Computed values

anatase TiO2 (I41/amd) with Sb on 1.56% of the Ti sites (4.6×10²⁰ cm⁻³), periodic array of neutral dopants, at the undoped r2SCAN lattice, no spin-orbit coupling by TASK on r²SCAN geometries (remark: the same calculation in HSE06 missed its lab check) → optical effective mass of the undoped host in the rigid-band approximation at the same electron concentration 0.811 mₑ, unscreened Drude plasma frequency of the pure host with equivalent rigid-band electron doping 0.881 eV
missing O atom with F added, near the boundary of amorphous ZrO2 on amorphous Al2O3, 1.8 Å into the amorphous ZrO2 from interface 1 by r2SCAN (remark: one site in one model; shallow levels aren't counted) → stable charge state q for any EF in the a-ZrO2 gap 1 e
zinc-blende GaP [F-43m], Cr on Ga's site, charge -1, 4 unpaired electrons, no free-carrier scattering, 1e20 defects/cm³ by HSE06 (partly with r²SCAN force constants) + T-matrix and Boltzmann transport (remark: the same calculation in r2SCAN missed its lab check on dopants that give free carriers; leaves out scattering by the defect's spin or reorientation; rough, as its electronic state depends on the k-points) → lattice thermal conductivity at room temperature with defect scattering from the mass difference only 104 W/m-K
bare monoclinic HfO2(-111), C atom (in C3H5O2; bonded to 2 O and C) of reacted EtCOOH (split into C3H5O2 (on Hf) and H (on O)), coverage 0.76 per nm² by r²SCAN+rVV10 (remark: other products may be lower) → smallest bonded C–O distance 1.26 angstrom, maximum bond distance r_max(C–O) 1.28 angstrom, carbon–carbon bond length 1.50 angstrom, vertical distance above the highest heavy atom of the adsorbate-free surface 1.3 angstrom